First-principles data

1. θ-aluminium oxide (C2/m), Mg–Mg complex (MgAl–MgAl), q = +1, S = 3/2, 4-fold and 6-fold coordinated Al sites with mean O–Al distances of 1.77 and 1.93 Å, approximate C1 symmetry: r2SCAN on HSE06 geometries net spin on all the Al atoms -0.05 electrons, net spin on all the Mg atoms -0.01 electrons, net spin on all the O atoms 3.06 electrons